compound, space group, theory, remark, excess enthalpy over a mechanical mixture of R3 Li₂SbNbO₆ and R3 Na₂SbNbO₆ [meV atom⁻¹]
rhombohedral NaLiSbNbO₆, R3, PBE+rVV10L, doubtful: it includes the strain energy of another functional's geometry, 20.12